LDA predicts that HfBi₂CdO₆ [R3, No. 146] has a m_e* of 0.90 m0.
r2SCAN+rVV10 predicts that Ti2Mo2Se5Te3 [P3m1] (+1% biaxial strain in the (0001) plane) has a volume per atom of 23.7 Å^3/atom.